Simulation summary

- YMgCo2Ni2 (Imm2): DFT-r2SCAN mass density 6.74 g/cm^3, energy relative to competing phases 29 meV per atom, cohesion energy 4.29 eV per atom, total density of states (TDOS) at E_F 0.43 per eV per atom
- Ca2Ga2O5 (Pbca): DFT-r2SCAN mass density 4.37 g/cm^3, energy relative to competing phases 5 meV per atom, cohesion energy 5.31 eV per atom
- KIr4O8 (I4/m): DFT-r2SCAN mass density 9.80 g/cm^3, energy relative to competing phases 15 meV per atom, cohesion energy 5.01 eV per atom, total density of states (TDOS) at E_F 0.31 per eV per atom
- cubic KClO4 (F-43m): DFT-r2SCAN mass density 2.22 g/cm^3, energy relative to competing phases 104 meV per atom, cohesion energy 2.88 eV per atom; vs experiment: density 2.177 g/cm³ (cubic, 613 K, X-ray density, X-ray powder diffraction)
- Cu2NiTeO6 (I2_12_12_1): r²SCAN+U mass density 6.24 g/cm^3, energy relative to competing phases 15 meV per atom
- InAl2N3 (P6_3mc): DFT-r2SCAN mass density 4.84 g/cm^3, cohesion energy 5.00 eV per atom
- Ca2Ga2Br (P6_3/mmc): rev-vdW-DF2 mass density 3.95 g/cm^3, energy relative to competing phases 24 meV per atom, total density of states (TDOS) at E_F 0.34 per eV per atom
- SrAuAs (P6_3/mmc): DFT-r2SCAN mass density 8.03 g/cm^3, energy relative to competing phases -119 meV per atom, cohesion energy 3.75 eV per atom, total density of states (TDOS) at E_F 0.03 per eV per atom
- KScSe2 (R-3m): DFT-r2SCAN mass density 3.85 g/cm^3, energy relative to competing phases -131 meV per atom, cohesion energy 4.36 eV per atom
- BaHo2PdO5 (P4/mbm): DFT-r2SCAN mass density 8.82 g/cm^3, energy relative to competing phases 9 meV per atom
- BaSn2P2 (R-3m): DFT-r2SCAN mass density 5.20 g/cm^3, energy relative to competing phases 25 meV per atom, cohesion energy 3.65 eV per atom
- Y6Cu11O24 (P-1): r²SCAN+U mass density 5.91 g/cm^3, energy relative to competing phases 43 meV per atom
- NiGaSn (F-43m): r²SCAN+rVV10 mass density 8.04 g/cm^3, energy relative to competing phases 37 meV per atom, cohesion energy 4.04 eV per atom, total density of states (TDOS) at E_F 0.31 per eV per atom
- BiPdS (P2_13): DFT-r2SCAN mass density 9.03 g/cm^3, energy relative to competing phases -5 meV per atom, cohesion energy 3.51 eV per atom, total density of states (TDOS) at E_F 0.34 per eV per atom
- Hf3C2N (Immm): DFT-PBEsol mass density 13.26 g/cm^3, energy relative to competing phases -7 meV per atom, total density of states (TDOS) at E_F 0.18 per eV per atom
- Zr6CoAs2 (P-62m): DFT-r2SCAN mass density 7.21 g/cm^3, energy relative to competing phases 11 meV per atom, cohesion energy 5.74 eV per atom, total density of states (TDOS) at E_F 0.78 per eV per atom
- BaIrGa3 (Imma): DFT-r2SCAN mass density 8.06 g/cm^3, energy relative to competing phases -1 meV per atom, cohesion energy 4.13 eV per atom, total density of states (TDOS) at E_F 0.27 per eV per atom
- ScZr2N3 (P-3m1): DFT-r2SCAN mass density 6.29 g/cm^3, energy relative to competing phases 12 meV per atom, total density of states (TDOS) at E_F 0.26 per eV per atom
- orthorhombic ZnSnN2 (Pna2_1): DFT-r2SCAN mass density 6.54 g/cm^3, energy relative to competing phases -71 meV per atom, cohesion energy 3.67 eV per atom
- Ba2HgS3 (Pnma): r²SCAN+rVV10 mass density 5.67 g/cm^3, energy relative to competing phases -7 meV per atom, cohesion energy 4.16 eV per atom; vs experiment: density 5.59 g/cm³ (measured density)
- NaTi(HPO4)(PO4) (Pc): r²SCAN+U mass density 3.00 g/cm^3, energy relative to competing phases 62 meV per atom
- RbMoO(PO4)Cl (P4/nmm): r²SCAN+U mass density 3.43 g/cm^3, energy relative to competing phases -14 meV per atom
- SrAg2Se2 (P-3m1): DFT-r2SCAN mass density 6.17 g/cm^3, energy relative to competing phases 1 meV per atom, cohesion energy 3.55 eV per atom
- Mn12Ge5 (I4/m): DFT-r2SCAN mass density 6.38 g/cm^3, energy relative to competing phases 45 meV per atom, cohesion energy 3.55 eV per atom, total density of states (TDOS) at E_F 0.59 per eV per atom